First-principles data

crystal	symmetry	method	result
intermetallic Ti12CuSn3	Pmmm	r2SCAN	nearest-neighbour spacing d(Ti–Ti) 2.42 Å; NN Ti–Cu separation 2.77 Å; NN Ti–Sn separation 2.89 Å
La6Bi3Sb2Se	C2/m	r2SCAN+rVV10	NN La–Se separation 3.19 Å; NN La–Sb separation 3.22 Å; NN La–Bi separation 3.26 Å
NaYIn2Br6	R3	r2SCAN+rVV10	NN Y–Br separation 2.77 Å; NN Na–Br separation 2.86 Å; NN In–Br separation 3.30 Å
cesium thallium niobium bromide (CsTl2NbBr8)	P2/m	r2SCAN+rVV10	NN Nb–Br separation 2.51 Å; NN Tl–Br separation 3.04 Å; NN Cs–Br separation 3.68 Å
LaVO2(IO3)4·H2O	P21	r2SCAN	NN H–O separation 0.98 Å; NN V–O separation 1.64 Å; NN I–O separation 1.79 Å; NN La–O separation 2.41 Å
calcium palladium oxide (Ca6Pd2O)	P21/c	r2SCAN	NN Ca–O separation 2.39 Å; NN Ca–Pd separation 2.88 Å
Eu3Si2As4	P21/c	r2SCAN+rVV10	NN Si–As separation 2.34 Å; NN Eu–As separation 3.01 Å
intermetallic SrAu2Zn2In	P-3m1	r2SCAN	NN Au–Zn separation 2.59 Å; NN Zn–In separation 2.99 Å; NN Sr–Au separation 3.41 Å
RbTaOBr2Cl2	C2	r2SCAN+rVV10	NN Ta–O separation 1.82 Å; NN Ta–Cl separation 2.40 Å; NN Ta–Br separation 2.54 Å; NN Rb–Cl separation 3.31 Å
NpMoO4(OH)2	P-1	r2SCAN	NN O–H separation 0.98 Å; NN Mo–O separation 1.86 Å; NN Np–O separation 2.16 Å
BaRhIrB2	I-4m2	r2SCAN	NN Ir–B separation 2.11 Å; NN Rh–B separation 2.11 Å; NN Ba–Rh separation 3.47 Å
palladium copper boride (Pd9Cu3B5)	P-62m	r2SCAN	NN Pd–B separation 2.19 Å; NN Pd–Cu separation 2.51 Å
CrRhO4	P21/c	r2SCAN+U	NN Cr–O separation 1.90 Å; NN Rh–O separation 1.94 Å
RuTeSe	Fdd2	r2SCAN	NN Ru–Se separation 2.50 Å; NN Ru–Te separation 2.60 Å
thallium plutonium oxide (TlPuO3)	Fd-3m	r2SCAN+U	NN Pu–O separation 2.14 Å; NN Tl–O separation 2.85 Å
yttrium platinum tin germanide (YPt7Sn2Ge2)	I4/mmm	r2SCAN	NN Pt–Ge separation 2.43 Å; NN Pt–Sn separation 2.75 Å; NN Y–Pt separation 2.77 Å
C11H11N5O5	P-1	r2SCAN+rVV10	nearest-neighbour spacing d(C–C) 1.38 Å
Ta2WRu	Fm-3m	r2SCAN	NN Ta–Ru separation 2.76 Å; NN Ta–W separation 2.76 Å
Li	Fm-3m	r2SCAN	nearest-neighbour spacing d(Li–Li) 3.10 Å
intermetallic TiCoGa5	P4/mmm	r2SCAN	NN Co–Ga separation 2.40 Å; nearest-neighbour spacing d(Ga–Ga) 2.60 Å; NN Ti–Ga separation 2.78 Å
Mn3Fe2Nb(PO4)6	P1	r2SCAN+U	NN P–O separation 1.49 Å; NN Mn–O separation 1.88 Å; NN Nb–O separation 1.90 Å; NN Fe–O separation 2.00 Å
intermetallic Mg2Rh	Cmcm	r2SCAN	NN Mg–Rh separation 2.65 Å
YMgO(BO3)	Pnma	r2SCAN	NN B–O separation 1.38 Å; NN Mg–O separation 1.96 Å; NN Y–O separation 2.16 Å
intermetallic Sc2Pt2Al	Immm	r2SCAN	NN Pt–Al separation 2.55 Å; NN Sc–Pt separation 2.77 Å
Zr3Rh3Zn2	P63/mcm	r2SCAN	nearest-neighbour spacing d(Zn–Zn) 2.63 Å; NN Zr–Rh separation 2.69 Å
intermetallic NiPd4Au3	I4/mmm	r2SCAN	NN Ni–Pd separation 2.73 Å; NN Pd–Au separation 2.73 Å; nearest-neighbour spacing d(Au–Au) 2.82 Å
Ba2In6Ge3	P-62m	r2SCAN	NN In–Ge separation 2.81 Å; NN Ba–Ge separation 3.58 Å
intermetallic Y3Ru2Tl	P4/mmm	r2SCAN	NN Y–Ru separation 2.91 Å; NN Y–Tl separation 3.32 Å
Ag7SeS3	Cm	r2SCAN	NN Ag–S separation 2.49 Å; NN Ag–Se separation 2.60 Å
intermetallic Y2Zn6In	P-3m1	r2SCAN	nearest-neighbour spacing d(Zn–Zn) 2.54 Å; NN Zn–In separation 2.74 Å; NN Y–Zn separation 3.11 Å
C20H42S2	P-1	r2SCAN+rVV10	NN C–H separation 1.09 Å; NN H–S separation 1.35 Å
AgRuSbO6	C2/c	r2SCAN	NN Ru–O separation 1.91 Å; NN Sb–O separation 1.99 Å; NN Ag–O separation 2.18 Å